DFT results

crystal & symmetry & functional & tuned percentage of short-range HF exchange [%] & spread Ω of the Wannier function used in the optimal tuning [Å²] \\
\hline
NaLiAl2Te4 & I-4 & an optimally tuned hybrid (PBE-based) & 40.6 & 2.87 \\
Ag2CdGeSe2S2 & Fmm2 & an optimally tuned hybrid (PBE-based) & 31.0 & 2.36 \\